Computed values

LAK with a full core hole on r²SCAN geometries gives an O atom (of a hydroxyl; neighbours Ga at 1.88 Å (which has 4 O), Ga at 1.91 Å (5 O); H at 0.984 Å; 0.98 Å from the defect) at interstitial H (charge +1; as a hydroxyl; nearest metals Ga at 2.6 Å, Ga at 2.6 Å, Ga at 2.7 Å, Ga at 3.1 Å and In at 3.3 Å) in amorphous indium-gallium oxide (1:2 In:Ga) (smeared by 1 eV, energy axis anchored to the peak position measured for ZnO) (remark: not checked against measurements; a learned potential made the glass; includes a lasting rearrangement of the glass) a σ_peak of the O K-edge absorption (single peak) of 1.38 Mb.
LAK with a full core hole on r²SCAN geometries gives an O atom (of a hydroxyl; neighbours Ga at 1.84 Å (which has 4 O), Zn at 2.03 Å (4 O); H at 0.987 Å; 0.99 Å from the defect) at interstitial H (charge +1; as a hydroxyl; nearest metals Zn at 2.3 Å, Zn at 2.4 Å, Zn at 2.4 Å, Ga at 2.6 Å and Zn at 3.1 Å) in amorphous gallium-zinc oxide (1:5 Ga:Zn) (smeared by 1 eV, energy axis anchored to the peak position measured for ZnO) (remark: not checked against measurements; a learned potential made the glass; includes a lasting rearrangement of the glass) a σ_peak of the O K-edge absorption (single peak) of 1.38 Mb.
r²SCAN with a full core hole predicts that an O atom (neighbours Ga at 1.92 Å (which has 4 O), Zn at 1.96 Å (4 O), Zn at 2.03 Å (3 O), Zn at 2.15 Å (5 O); 2.89 Å from the defect) at an O vacancy (charge 0; the missing O was bonded to 1 Ga and 2 Zn; nearest metals Ga at 1.5 Å, Zn at 1.7 Å, Zn at 2.2 Å, Zn at 3.1 Å and Zn at 3.2 Å) in In-Ga-Zn oxide (amorphous, 1:1:4 metal atomic ratio) (smeared by 1 eV, energy axis anchored to the peak position measured for ZnO) (remark: not checked against measurements; a learned potential made the glass) has a maximum cross-section σ_max of the 1st of 3 O K-edge absorption peaks of 1.04 Mb, a peak absorption cross section at the oxygen K edge (2nd peak out of 3) of 1.03 Mb and a maximum cross-section of the 3rd of 3 peaks in the O K-edge absorption spectrum of 0.53 Mb.
LAK with a full core hole on r²SCAN geometries predicts that an O atom (of a hydroxyl; neighbours Ga at 1.97 Å (which has 4 O), In at 2.14 Å (5 O), Zn at 2.47 Å (4 O); H at 0.981 Å; 0.98 Å from the defect) at interstitial H (charge +1; as a hydroxyl; nearest metals Ga at 2.4 Å, In at 2.7 Å, Zn at 2.9 Å, In at 2.9 Å and Zn at 3.2 Å) in amorphous InGaZnO4 of low density (4.75 g/cm³) (1 eV broadening, energy scale calibrated to ZnO's measured peak) (remark: not checked against measurements; a learned potential made the glass) has a σ_peak of the O K-edge absorption (single peak) of 1.91 Mb.
r²SCAN with a full core hole gives an O atom (neighbours In at 2.07 Å (which has 5 O), In at 2.12 Å (6 O), In at 2.15 Å (6 O); 2.21 Å from the defect) at an O vacancy (charge +2; the missing O was bonded to 3 In; nearest metals In at 2.0 Å, In at 2.1 Å, In at 2.2 Å, In at 3.4 Å and In at 3.6 Å) in In2O3 with an amorphous structure (smeared by 1 eV, energy axis anchored to the peak position measured for ZnO) (remark: not checked against measurements; a learned potential made the glass) a maximum cross-section σ_max of the 1st of 2 O K-edge absorption peaks of 1.10 Mb and a peak absorption cross section at the oxygen K edge (2nd peak out of 2) of 0.84 Mb.
r²SCAN with half a core hole gives an O atom (neighbours Ga at 1.85 Å (which has 4 O), Ga at 1.86 Å (4 O), In at 2.16 Å (5 O)) in amorphous indium-gallium oxide (1:5 In:Ga) (quenched, defect-free, sample ID 2, 1 eV broadening applied, energy calibrant: measured ZnO peak) (remark: not checked against measurements; a learned potential made the glass) a maximum cross-section σ_max of the 1st of 4 O K-edge absorption peaks of 1.08 Mb, a peak absorption cross section at the oxygen K edge (2nd peak out of 4) of 1.10 Mb, a maximum cross-section of the 3rd of 4 peaks in the O K-edge absorption spectrum of 0.79 Mb and an O K-edge absorption cross section at the 4th of 4 peaks of 0.42 Mb.
r²SCAN with a full core hole predicts that an O atom (neighbours Ga at 1.86 Å (which has 5 O), Zn at 1.89 Å (5 O), Zn at 1.90 Å (4 O); 3.94 Å from the defect) at an O vacancy (charge +2; the missing O was bonded to 3 In and 1 Zn; nearest metals Zn at 2.0 Å, In at 2.2 Å, In at 2.6 Å, Zn at 2.8 Å and In at 3.2 Å) in In-Ga-Zn oxide (amorphous, 2:1:2 metal atomic ratio) (smeared by 1 eV, energy axis anchored to the peak position measured for ZnO) (remark: not checked against measurements; a learned potential made the glass) has a maximum cross-section σ_max of the 1st of 6 O K-edge absorption peaks of 1.02 Mb, a peak absorption cross section at the oxygen K edge (2nd peak out of 6) of 0.97 Mb, a maximum cross-section of the 3rd of 6 peaks in the O K-edge absorption spectrum of 0.62 Mb, an O K-edge absorption cross section at the 4th of 6 peaks of 0.51 Mb, an O K-edge absorption cross section at the 5th of 6 peaks of 0.52 Mb and an O K-edge absorption cross section at the 6th of 6 peaks of 0.44 Mb.
r²SCAN with half a core hole gives an O atom (of a hydroxyl; neighbours Ga at 1.83 Å (which has 4 O), In at 2.18 Å (5 O); H at 0.986 Å; 0.99 Å from the defect) at interstitial H (charge +1; as a hydroxyl; nearest metals Ga at 2.3 Å, Ga at 2.5 Å, Zn at 2.6 Å, In at 2.7 Å and Zn at 3.2 Å) in In-Ga-Zn oxide (amorphous, 2:2:1 metal atomic ratio) (smeared by 1 eV, energy axis anchored to the peak position measured for ZnO) (remark: not checked against measurements; a learned potential made the glass) a maximum cross-section σ_max of the 1st of 2 O K-edge absorption peaks of 0.48 Mb and a peak absorption cross section at the oxygen K edge (2nd peak out of 2) of 1.53 Mb.
r²SCAN with half a core hole gives an O atom (neighbours In at 2.10 Å (which has 5 O), In at 2.12 Å (5 O), In at 2.25 Å (6 O), In at 2.41 Å (6 O)) in In-Ga-Zn oxide (amorphous, 2:1:1 metal atomic ratio) (quenched, defect-free, sample ID 5, 1 eV broadening applied, energy calibrant: measured ZnO peak) (remark: not checked against measurements; a learned potential made the glass) a maximum cross-section σ_max of the 1st of 2 O K-edge absorption peaks of 1.53 Mb and a peak absorption cross section at the oxygen K edge (2nd peak out of 2) of 0.87 Mb.
LAK with a full core hole on r²SCAN geometries gives the mean spectrum of 56 random O atoms in amorphous indium-zinc oxide (1:2 In:Zn) (defects: none, broadening: 1 eV, energy calibration: ZnO peak (expt.)) (remark: not checked against measurements; a learned potential made the glass) a σ_peak of the O K-edge absorption (single peak) of 0.91 Mb.
LAK with a full core hole on r²SCAN geometries gives an O atom (neighbours Ga at 1.84 Å (which has 4 O), Ga at 1.84 Å (4 O), Zn at 1.96 Å (4 O)) in amorphous gallium-zinc oxide (1:2 Ga:Zn) (quenched, defect-free, sample ID 1, 1 eV broadening applied, energy calibrant: measured ZnO peak) (remark: not checked against measurements; a learned potential made the glass) a σ_peak of the O K-edge absorption (single peak) of 1.19 Mb.
r²SCAN with half a core hole predicts that an O atom (neighbours In at 2.01 Å (which has 4 O), In at 2.07 Å (6 O), In at 2.14 Å (5 O)) in amorphous In-Zn oxide (In:Zn = 2:1) (defect-free, quenched sample 2, 1 eV broadening, energy scale calibrated to ZnO's measured peak) (remark: not checked against measurements; a learned potential made the glass) has a maximum cross-section σ_max of the 1st of 4 O K-edge absorption peaks of 0.90 Mb, a peak absorption cross section at the oxygen K edge (2nd peak out of 4) of 0.82 Mb, a maximum cross-section of the 3rd of 4 peaks in the O K-edge absorption spectrum of 0.72 Mb and an O K-edge absorption cross section at the 4th of 4 peaks of 0.48 Mb.
r²SCAN with a full core hole predicts that an O atom (neighbours Zn at 1.90 Å (which has 4 O), Zn at 1.92 Å (4 O), Zn at 1.99 Å (4 O), In at 2.19 Å (5 O)) in In-Ga-Zn oxide (amorphous, 2:1:3 metal atomic ratio) (quenched, defect-free, sample ID 7, 1 eV broadening applied, energy calibrant: measured ZnO peak) (remark: not checked against measurements; a learned potential made the glass) has a σ_peak of the O K-edge absorption (single peak) of 1.20 Mb.
LAK with a full core hole on r²SCAN geometries predicts that an O atom (neighbours In at 2.10 Å (which has 6 O), In at 2.13 Å (6 O), In at 2.18 Å (5 O), In at 2.39 Å (4 O); 3.07 Å from the defect) at an O vacancy (charge 0; the missing O was bonded to 4 In; nearest metals In at 1.9 Å, In at 2.2 Å, In at 2.3 Å, In at 2.7 Å and In at 3.9 Å) in In-Ga-Zn oxide (amorphous, 4:1:1 metal atomic ratio) (smeared by 1 eV, energy axis anchored to the peak position measured for ZnO) (remark: not checked against measurements; a learned potential made the glass) has a maximum cross-section σ_max of the 1st of 2 O K-edge absorption peaks of 0.52 Mb and a peak absorption cross section at the oxygen K edge (2nd peak out of 2) of 1.07 Mb.
LAK with a full core hole on r²SCAN geometries gives an O atom (neighbours Ga at 1.90 Å (which has 5 O), Zn at 1.99 Å (4 O), Zn at 2.08 Å (5 O), In at 2.48 Å (6 O)) in In-Ga-Zn oxide (amorphous, 3:1:2 metal atomic ratio) (quenched, defect-free, sample ID 5, 1 eV broadening applied, energy calibrant: measured ZnO peak) (remark: not checked against measurements; a learned potential made the glass) a maximum cross-section σ_max of the 1st of 2 O K-edge absorption peaks of 1.28 Mb and a peak absorption cross section at the oxygen K edge (2nd peak out of 2) of 0.72 Mb.
LAK with a full core hole on r²SCAN geometries predicts that an O atom (neighbours Ga at 1.92 Å (which has 6 O), Ga at 1.97 Å (5 O), In at 2.06 Å (5 O); 2.52 Å from the defect) at an O vacancy (charge 0; the missing O was bonded to 2 In and 1 Ga; nearest metals Ga at 1.5 Å, In at 1.9 Å, In at 2.4 Å, In at 3.2 Å and Ga at 3.3 Å) in amorphous indium-gallium oxide (2:1 In:Ga) (smeared by 1 eV, energy axis anchored to the peak position measured for ZnO) (remark: not checked against measurements; a learned potential made the glass) has a maximum cross-section σ_max of the 1st of 3 O K-edge absorption peaks of 0.92 Mb, a peak absorption cross section at the oxygen K edge (2nd peak out of 3) of 0.69 Mb and a maximum cross-section of the 3rd of 3 peaks in the O K-edge absorption spectrum of 0.79 Mb.
r²SCAN with half a core hole predicts that the mean spectrum of 8 random O atoms in amorphous Ga-Zn oxide (Ga:Zn = 2:1) (defect-free, quenched sample 8, 1 eV broadening, energy scale calibrated to ZnO's measured peak) (remark: not checked against measurements; a learned potential made the glass) has a maximum cross-section σ_max of the 1st of 2 O K-edge absorption peaks of 1.07 Mb and a peak absorption cross section at the oxygen K edge (2nd peak out of 2) of 1.04 Mb.
r²SCAN with half a core hole predicts that an O atom (neighbours In at 2.04 Å (which has 5 O), In at 2.07 Å (5 O), In at 2.10 Å (5 O); 2.58 Å from the defect) at an O vacancy (charge +2; the missing O was bonded to 3 In and 1 Ga; nearest metals In at 2.4 Å, In at 2.5 Å, Ga at 2.7 Å, In at 2.7 Å and Ga at 3.2 Å) in amorphous In-Ga oxide (In:Ga = 1:1) (1 eV broadening, energy scale calibrated to ZnO's measured peak) (remark: not checked against measurements; a learned potential made the glass; the structure isn't a minimum in HSE06) has a maximum cross-section σ_max of the 1st of 4 O K-edge absorption peaks of 0.94 Mb, a peak absorption cross section at the oxygen K edge (2nd peak out of 4) of 0.83 Mb, a maximum cross-section of the 3rd of 4 peaks in the O K-edge absorption spectrum of 0.98 Mb and an O K-edge absorption cross section at the 4th of 4 peaks of 0.51 Mb.
LAK with a full core hole on r²SCAN geometries predicts that the mean spectrum of 8 random O atoms in amorphous In-Ga-Zn oxide (In:Ga:Zn = 10:1:1) (defect-free, quenched sample 5, 1 eV broadening, energy scale calibrated to ZnO's measured peak) (remark: not checked against measurements; a learned potential made the glass) has a maximum cross-section σ_max of the 1st of 2 O K-edge absorption peaks of 1.02 Mb and a peak absorption cross section at the oxygen K edge (2nd peak out of 2) of 0.66 Mb.
LAK with a full core hole on r²SCAN geometries gives an O atom (neighbours Ga at 1.82 Å (which has 4 O), Ga at 1.94 Å (3 O), Ga at 1.96 Å (5 O); 2.8 Å from the defect) at an O vacancy (charge 0; the missing O was bonded to 3 Ga; nearest metals Ga at 1.5 Å, Ga at 1.7 Å, Ga at 2.7 Å, Zn at 3.1 Å and Zn at 3.2 Å) in amorphous gallium-zinc oxide (1:1 Ga:Zn) (smeared by 1 eV, energy axis anchored to the peak position measured for ZnO) (remark: not checked against measurements; a learned potential made the glass) a maximum cross-section σ_max of the 1st of 3 O K-edge absorption peaks of 1.14 Mb, a peak absorption cross section at the oxygen K edge (2nd peak out of 3) of 0.57 Mb and a maximum cross-section of the 3rd of 3 peaks in the O K-edge absorption spectrum of 0.43 Mb.
r²SCAN with a full core hole gives an O atom (neighbours Zn at 1.88 Å (which has 4 O), Zn at 2.04 Å (4 O), In at 2.12 Å (6 O), Zn at 2.14 Å (5 O)) in amorphous In-Ga-Zn oxide (In:Ga:Zn = 1:1:2) (defect-free, quenched sample 6, 1 eV broadening, energy scale calibrated to ZnO's measured peak) (remark: not checked against measurements; a learned potential made the glass) a maximum cross-section σ_max of the 1st of 3 O K-edge absorption peaks of 1.02 Mb, a peak absorption cross section at the oxygen K edge (2nd peak out of 3) of 0.82 Mb and a maximum cross-section of the 3rd of 3 peaks in the O K-edge absorption spectrum of 0.35 Mb.
LAK with a full core hole on r²SCAN geometries gives an O atom (neighbours Ga at 1.78 Å (which has 4 O), Ga at 1.97 Å (6 O), Ga at 2.00 Å (6 O)) in amorphous Ga2O3 (defect-free, quenched sample 8, 1 eV broadening, energy scale calibrated to ZnO's measured peak) (remark: not checked against measurements; a learned potential made the glass) a maximum cross-section σ_max of the 1st of 3 O K-edge absorption peaks of 1.19 Mb, a peak absorption cross section at the oxygen K edge (2nd peak out of 3) of 0.78 Mb and a maximum cross-section of the 3rd of 3 peaks in the O K-edge absorption spectrum of 0.42 Mb.
r²SCAN with a full core hole gives an O atom (neighbours Ga at 1.89 Å (which has 5 O), Ga at 2.01 Å (6 O), In at 2.22 Å (5 O)) in amorphous In-Ga-Zn oxide (In:Ga:Zn = 1:4:1) (defect-free, quenched sample 2, 1 eV broadening, energy scale calibrated to ZnO's measured peak) (remark: not checked against measurements; a learned potential made the glass) a maximum cross-section σ_max of the 1st of 3 O K-edge absorption peaks of 1.03 Mb, a peak absorption cross section at the oxygen K edge (2nd peak out of 3) of 0.84 Mb and a maximum cross-section of the 3rd of 3 peaks in the O K-edge absorption spectrum of 0.75 Mb.
LAK with a full core hole on r²SCAN geometries predicts that an O atom (neighbours Zn at 1.92 Å (which has 4 O), Zn at 1.95 Å (3 O), Zn at 2.04 Å (4 O), Zn at 2.08 Å (4 O); 3.32 Å from the defect) at an O vacancy (charge 0; the missing O was bonded to 1 In and 3 Zn; nearest metals Zn at 1.7 Å, In at 1.8 Å, Zn at 2.1 Å, Zn at 2.2 Å and Zn at 3.2 Å) in amorphous indium-zinc oxide (1:5 In:Zn) (smeared by 1 eV, energy axis anchored to the peak position measured for ZnO) (remark: not checked against measurements; a learned potential made the glass; includes a lasting rearrangement of the glass) has a maximum cross-section σ_max of the 1st of 3 O K-edge absorption peaks of 0.66 Mb, a peak absorption cross section at the oxygen K edge (2nd peak out of 3) of 0.98 Mb and a maximum cross-section of the 3rd of 3 peaks in the O K-edge absorption spectrum of 0.49 Mb.